According to PET-MAD-S 1.6 (machine-learned potential), LiHfRhSi (F-43m) has a Voigt–Reuss–Hill shear modulus of 59.14 GPa, a Young's modulus (Voigt–Reuss–Hill average) of 156.7 GPa, an elastic stiffness coefficient c11 of 192.2 GPa, an elastic stiffness coefficient c12 of 127.2 GPa, an elastic stiffness coefficient c44 of 88.22 GPa and a Poisson's ratio νH in the Hill approximation of 0.325.

According to PET-OMat-S (machine-learned potential), Ni5Sn (Cmmm) has a Voigt–Reuss–Hill shear modulus of 64.74 GPa, a Young's modulus (Voigt–Reuss–Hill average) of 173.0 GPa, a Poisson's ratio νH in the Hill approximation of 0.336, a longitudinal wave velocity of the polycrystalline aggregate of 5.287 km s⁻¹, a polycrystalline transverse sound velocity of 2.628 km s⁻¹ and a Debye characteristic temperature from elastic data of 381.7 K.

According to PET-OMAD-S (machine-learned potential), V2MoP3 (R32) has a Voigt–Reuss–Hill shear modulus of 128.2 GPa, a Young's modulus (Voigt–Reuss–Hill average) of 314.6 GPa, a highest Gamma-point phonon wavenumber of the calculated cell of 424.9 1/cm, a MoP–VP mixing energy (P-6m2 endmembers as reference) of -17.38 meV per atom, a Poisson's ratio νH in the Hill approximation of 0.227 and a longitudinal wave velocity of the polycrystalline aggregate of 7.748 km s⁻¹.

At the PET-OMat-S (machine-learned potential) level, TiTaWMo (Pm) shows a Voigt–Reuss–Hill shear modulus of 54.40 GPa, a Young's modulus (Voigt–Reuss–Hill average) of 149.7 GPa, a Poisson's ratio νH in the Hill approximation of 0.376, a longitudinal wave velocity of the polycrystalline aggregate of 4.633 km s⁻¹, a polycrystalline transverse sound velocity of 2.067 km s⁻¹ and a Debye characteristic temperature from elastic data of 272.3 K.

According to MACE-MPA-0 (machine-learned potential), Cd2HgSSe2 (P1) has a Voigt–Reuss–Hill shear modulus of 13.16 GPa, a Young's modulus (Voigt–Reuss–Hill average) of 35.71 GPa, a highest Gamma-point phonon wavenumber of the calculated cell of 246.2 1/cm, a Cd3SSe2–Hg3SSe2 mixing energy (Cc endmembers as reference) of -0.045 meV per atom, a Poisson's ratio νH in the Hill approximation of 0.357 and a longitudinal wave velocity of the polycrystalline aggregate of 3.181 km s⁻¹.

At the SevenNet-0 (machine-learned potential) level, TiTa2C2 (Immm) shows a Voigt–Reuss–Hill shear modulus of 104.0 GPa, a Young's modulus (Voigt–Reuss–Hill average) of 269.7 GPa, a Poisson's ratio νH in the Hill approximation of 0.297, a longitudinal wave velocity of the polycrystalline aggregate of 5.636 km s⁻¹, a polycrystalline transverse sound velocity of 3.029 km s⁻¹ and a Debye characteristic temperature from elastic data of 431.4 K.

According to DFT (PBEsol), In6N2P3As (P3m1) has a Voigt–Reuss–Hill shear modulus of 29.97 GPa, a Young's modulus (Voigt–Reuss–Hill average) of 79.27 GPa, an elastic stiffness coefficient c11 of 114.5 GPa, an elastic stiffness coefficient c12 of 51.95 GPa, an elastic stiffness coefficient c13 of 48.28 GPa and an elastic stiffness coefficient c33 of 145.6 GPa.

At the PET-OMat-S (machine-learned potential) level, AgHg2InSeS3 (Cm) shows a Voigt–Reuss–Hill shear modulus of 14.87 GPa, a Young's modulus (Voigt–Reuss–Hill average) of 40.19 GPa, a highest Gamma-point phonon wavenumber of the calculated cell of 290.2 1/cm, an AgHg2InS4–AgHg2InSe4 mixing energy (Cm endmembers as reference) of 1.898 meV per atom, a Poisson's ratio νH in the Hill approximation of 0.352 and a longitudinal wave velocity of the polycrystalline aggregate of 3.253 km s⁻¹.

At the CHGNet 0.3.0 (machine-learned potential) level, Ba4FeCoO6 (C2/m) shows a Voigt–Reuss–Hill shear modulus of 25.09 GPa, a Young's modulus (Voigt–Reuss–Hill average) of 65.90 GPa, a highest Gamma-point phonon wavenumber of the calculated cell of 401.4 1/cm, a Ba2FeO3–Ba2CoO3 mixing energy (Immm endmembers as reference) of -4.270 meV per atom, a Poisson's ratio νH in the Hill approximation of 0.313 and a longitudinal wave velocity of the polycrystalline aggregate of 3.999 km s⁻¹.

At the DFT (PBEsol) level, Na2AgTlBr2Cl4 (P1) shows a Voigt–Reuss–Hill shear modulus of 7.31 GPa, a Young's modulus (Voigt–Reuss–Hill average) of 20.20 GPa, a highest Gamma-point phonon wavenumber of the calculated cell of 209.7 1/cm, a Na2AgTlCl6–Na2AgTlBr6 mixing energy (R3 endmembers as reference) of 2.251 meV per atom, a Poisson's ratio νH in the Hill approximation of 0.382 and a longitudinal wave velocity of the polycrystalline aggregate of 3.020 km s⁻¹.

At the DFT (PBEsol) level, Ag2CdSnTe4 (I-42m) shows a Voigt–Reuss–Hill shear modulus of 13.37 GPa, a Young's modulus (Voigt–Reuss–Hill average) of 36.48 GPa, an elastic stiffness coefficient c11 of 55.37 GPa, an elastic stiffness coefficient c12 of 39.27 GPa, an elastic stiffness coefficient c13 of 39.29 GPa and an elastic stiffness coefficient c33 of 55.00 GPa.

At the SevenNet-0 (machine-learned potential) level, Zr4O2SbS (P-6m2) shows a Voigt–Reuss–Hill shear modulus of 41.26 GPa, a Young's modulus (Voigt–Reuss–Hill average) of 113.0 GPa, an elastic stiffness coefficient c11 of 178.6 GPa, an elastic stiffness coefficient c12 of 91.69 GPa, an elastic stiffness coefficient c13 of 141.3 GPa and an elastic stiffness coefficient c33 of 281.5 GPa.

At the PET-MAD-S 1.6 (machine-learned potential) level, Al4Se3Po2 (C2/m) shows a Voigt–Reuss–Hill shear modulus of 29.60 GPa, a Young's modulus (Voigt–Reuss–Hill average) of 75.38 GPa, a Poisson's ratio νH in the Hill approximation of 0.273, a longitudinal wave velocity of the polycrystalline aggregate of 3.974 km s⁻¹, a polycrystalline transverse sound velocity of 2.220 km s⁻¹ and a Debye characteristic temperature from elastic data of 257.1 K.

At the optB88-vdW level, Zn4STe3 (P3m1) shows a Voigt–Reuss–Hill shear modulus of 22.11 GPa, a Young's modulus (Voigt–Reuss–Hill average) of 57.43 GPa, an elastic stiffness coefficient c11 of 77.45 GPa, an elastic stiffness coefficient c12 of 35.38 GPa and an elastic stiffness coefficient c13 of 26.46 GPa.

According to PET-OMat-S (machine-learned potential), IrAuCu2 (R3m) has a Voigt–Reuss–Hill shear modulus of 61.72 GPa, a Young's modulus (Voigt–Reuss–Hill average) of 166.4 GPa, an elastic stiffness coefficient c11 of 310.8 GPa, an elastic stiffness coefficient c12 of 156.8 GPa, an elastic stiffness coefficient c13 of 116.5 GPa and an elastic stiffness coefficient c33 of 256.3 GPa.

According to PET-OMat-S (machine-learned potential), Ba4PbTe5 (I4/mmm) has a Voigt–Reuss–Hill shear modulus of 16.14 GPa, a Young's modulus (Voigt–Reuss–Hill average) of 40.79 GPa, an elastic stiffness coefficient c11 of 49.34 GPa, an elastic stiffness coefficient c12 of 28.12 GPa, an elastic stiffness coefficient c13 of 9.01 GPa and an elastic stiffness coefficient c33 of 67.82 GPa.

At the SevenNet-l3i5 (machine-learned potential) level, Co4Al4SiGe3 (I4mm) shows a Voigt–Reuss–Hill shear modulus of 32.11 GPa, a Young's modulus (Voigt–Reuss–Hill average) of 88.92 GPa, a highest Gamma-point phonon wavenumber of the calculated cell of 340.6 1/cm, a CoAlGe–CoAlSi mixing energy (P4/nmm endmembers as reference) of -1.495 meV per atom, a Poisson's ratio νH in the Hill approximation of 0.385 and a longitudinal wave velocity of the polycrystalline aggregate of 5.448 km s⁻¹.

At the PET-OMat-S+D3(BJ) (machine-learned potential) level, Cd5S2Se2Te (R3m) shows a Voigt–Reuss–Hill shear modulus of 13.71 GPa, a Young's modulus (Voigt–Reuss–Hill average) of 37.68 GPa, an elastic stiffness coefficient c11 of 70.06 GPa, an elastic stiffness coefficient c12 of 43.31 GPa, an elastic stiffness coefficient c13 of 35.89 GPa and an elastic stiffness coefficient c33 of 80.80 GPa.

At the MACE-MPA-0 (machine-learned potential) level, BaSrAl4O8 (P1) shows a Voigt–Reuss–Hill shear modulus of 38.02 GPa, a Young's modulus (Voigt–Reuss–Hill average) of 97.95 GPa, a highest Gamma-point phonon wavenumber of the calculated cell of 894.4 1/cm, a Poisson's ratio νH in the Hill approximation of 0.288, a longitudinal wave velocity of the polycrystalline aggregate of 5.912 km s⁻¹ and a polycrystalline transverse sound velocity of 3.225 km s⁻¹.

According to DFT (PBEsol), Sr2AlNbO6 (Fm-3m) has a Voigt–Reuss–Hill shear modulus of 113.0 GPa, a Young's modulus (Voigt–Reuss–Hill average) of 280.6 GPa, an elastic stiffness coefficient c11 of 319.7 GPa, an elastic stiffness coefficient c12 of 111.8 GPa and an elastic stiffness coefficient c44 of 119.4 GPa.

According to PET-MAD-S 1.6 (machine-learned potential), Mg2Zn4Se3S2Te (P1) has a Voigt–Reuss–Hill shear modulus of 23.51 GPa, a Young's modulus (Voigt–Reuss–Hill average) of 61.97 GPa, a highest Gamma-point phonon wavenumber of the calculated cell of 344.5 1/cm, a Mg2Zn4S5Te–Mg2Zn4Se5Te mixing energy (P3 endmembers as reference) of 6.461 meV per atom, a Poisson's ratio νH in the Hill approximation of 0.318 and a longitudinal wave velocity of the polycrystalline aggregate of 4.517 km s⁻¹.

At the PET-OMAD-S (machine-learned potential) level, Ga3Al2AsSb4 (R3m) shows a Voigt–Reuss–Hill shear modulus of 28.39 GPa, a Young's modulus (Voigt–Reuss–Hill average) of 71.98 GPa, an elastic stiffness coefficient c11 of 93.60 GPa, an elastic stiffness coefficient c12 of 31.98 GPa, an elastic stiffness coefficient c13 of 27.42 GPa and an elastic stiffness coefficient c33 of 104.1 GPa.

According to PET-OMat-S (machine-learned potential), YLuAl6 (P-6m2) has a Voigt–Reuss–Hill shear modulus of 35.22 GPa, a Young's modulus (Voigt–Reuss–Hill average) of 90.52 GPa, an elastic stiffness coefficient c11 of 94.82 GPa, an elastic stiffness coefficient c12 of 53.74 GPa, an elastic stiffness coefficient c13 of 51.32 GPa and an elastic stiffness coefficient c33 of 135.8 GPa.

At the DFT (PBEsol) level, post-perovskite MgGeO3 (Cmcm) shows a Voigt–Reuss–Hill shear modulus of 70.40 GPa, a Young's modulus (Voigt–Reuss–Hill average) of 186.6 GPa, a Poisson's ratio νH in the Hill approximation of 0.325, a longitudinal wave velocity of the polycrystalline aggregate of 7.195 km s⁻¹ and a polycrystalline transverse sound velocity of 3.661 km s⁻¹. When MgGeO3 (ilmenite structure, R-3) is measured, the longitudinal speed of sound is 7.97 km/s (polycrystal) and the transverse speed of sound is 4.21 km/s (polycrystal).

At the PET-OMat-S (machine-learned potential) level, Sc4TiVCo6 (C2/m) shows a Voigt–Reuss–Hill shear modulus of 50.98 GPa, a Young's modulus (Voigt–Reuss–Hill average) of 134.9 GPa, a Poisson's ratio νH in the Hill approximation of 0.323, a longitudinal wave velocity of the polycrystalline aggregate of 5.669 km s⁻¹, a polycrystalline transverse sound velocity of 2.897 km s⁻¹ and a Debye characteristic temperature from elastic data of 397.1 K.

At the SevenNet-l3i5 (machine-learned potential) level, Sr2CdO3 (Imm2) shows a Voigt–Reuss–Hill shear modulus of 44.70 GPa, a Young's modulus (Voigt–Reuss–Hill average) of 111.2 GPa, a Poisson's ratio νH in the Hill approximation of 0.244, a longitudinal wave velocity of the polycrystalline aggregate of 4.846 km s⁻¹, a polycrystalline transverse sound velocity of 2.819 km s⁻¹ and a Debye characteristic temperature from elastic data of 365.6 K.

According to PET-OMat-S (machine-learned potential), Al8AsN7 (F-43m) has a Voigt–Reuss–Hill shear modulus of 93.98 GPa, a Young's modulus (Voigt–Reuss–Hill average) of 235.8 GPa, an elastic stiffness coefficient c11 of 238.0 GPa, an elastic stiffness coefficient c12 of 121.4 GPa, an elastic stiffness coefficient c44 of 129.5 GPa and a highest Gamma-point phonon wavenumber of the calculated cell of 656.6 1/cm.

According to MACE-MPA-0+D3(BJ) (machine-learned potential), Ba3GeSe5 (I4/mcm) has a Voigt–Reuss–Hill shear modulus of 19.56 GPa, a Young's modulus (Voigt–Reuss–Hill average) of 49.29 GPa, an elastic stiffness coefficient c11 of 52.52 GPa, an elastic stiffness coefficient c12 of 19.65 GPa, an elastic stiffness coefficient c13 of 27.85 GPa and an elastic stiffness coefficient c33 of 53.84 GPa.

At the HSE12 level, Mn2FeIn (F-43m) (remark: not the ground state; doubtful) shows a Voigt–Reuss–Hill shear modulus of 40.40 GPa, a Young's modulus (Voigt–Reuss–Hill average) of 103.1 GPa, an elastic stiffness coefficient c11 of 92.51 GPa, an elastic stiffness coefficient c12 of 68.87 GPa, an elastic stiffness coefficient c44 of 85.96 GPa and a Poisson's ratio νH in the Hill approximation of 0.276.

According to SevenNet-l3i5 (machine-learned potential), Mg2HgZn3S6 (P3m1) has a Voigt–Reuss–Hill shear modulus of 21.15 GPa, a Young's modulus (Voigt–Reuss–Hill average) of 56.85 GPa, an elastic stiffness coefficient c11 of 93.67 GPa, an elastic stiffness coefficient c12 of 46.02 GPa, an elastic stiffness coefficient c13 of 40.02 GPa and an elastic stiffness coefficient c33 of 106.5 GPa.

According to MACE-MPA-0 (machine-learned potential), Ag2Ni5 (I4/mmm) has a Voigt–Reuss–Hill shear modulus of 46.34 GPa, a Young's modulus (Voigt–Reuss–Hill average) of 126.0 GPa, an elastic stiffness coefficient c11 of 230.3 GPa, an elastic stiffness coefficient c12 of 88.80 GPa, an elastic stiffness coefficient c13 of 140.7 GPa and an elastic stiffness coefficient c33 of 154.9 GPa.

According to PET-MAD-S 1.6 (machine-learned potential), RbSnH (P21/m) has a Voigt–Reuss–Hill shear modulus of 8.78 GPa, a Young's modulus (Voigt–Reuss–Hill average) of 21.67 GPa, a Poisson's ratio νH in the Hill approximation of 0.234, a longitudinal wave velocity of the polycrystalline aggregate of 2.612 km s⁻¹, a polycrystalline transverse sound velocity of 1.539 km s⁻¹ and a Debye characteristic temperature from elastic data of 162.3 K.